First-principles data

PdAu2F5 (space group C2/m, no. 12)
functional: PBEsol
average Au-site bond length (2 nearest neighbors): 2.046 angstrom